Q: What does PBEsol give for the band of the Si-O stretch of OH bonded to Hf and Si (one mode per cell) at the reacting site after the step O-H* + HfCl4 → O-HfCl3* + HCl on amorphous SiO2 with 4.1 OH per nm² (1.5 nm² cell) (remark: not checked against measurements; one small patch, and a learned potential made the glass; the product may have lower forms)?
A: The surface-normal component of the infrared intensity per cell is 22 km/mol.

Task: estimate the PBEsol result for the band of the Si-H stretch of SiH bonded to three Si (one mode per cell) at the reacting site before the step H* + H* → H2(g) (at neighbouring atoms of two dimers in one row (Si-H and Sn-H)) on H-terminated Si(001)-(2×1) (2.4 nm² cell) (remark: not checked against measurements; rough, from few k-points).
Answer: absolute IR intensity A per cell (E ∥ surface, both directions summed) 22 km/mol